First-principles data

formula; symmetry; system; theory; remark; substitution energy [eV]
FrRb4H5; Immm, #71; F dopant on a H site (site 1 of 3), 1 in 15; PBEsol; -; -4.9
TaW; P-1; Mo substituting for Ta (site 3 of 4), 1 in 16; r2SCAN+SOC; doubtful: it includes the strain energy of another functional's geometry; -0.4